AlGe2Sb (No. 122) / LAK / calculated E_gap 0.6 eV
ordered SnS0.4Se0.6 (No. 71) / TASK / calculated E_gap 0.0 eV